Os<sub>2</sub>ZrSi (Fm-3m)
functional: r²SCAN
formation energy: -0.45 eV/atom

monazite-type LaAsO<sub>4</sub> (P2<sub>1</sub>/c)
functional: r²SCAN
formation energy: -2.61 eV/atom
observed: formation enthalpy = -1556.9 kJ/mol (298 K)

Sr<sub>3</sub>GaN<sub>3</sub> (P6<sub>3</sub>/m)
functional: r²SCAN
formation energy: -0.80 eV/atom

Sr7Ru12O36(O2)2 (P-1)
functional: r²SCAN
formation energy: -1.62 eV/atom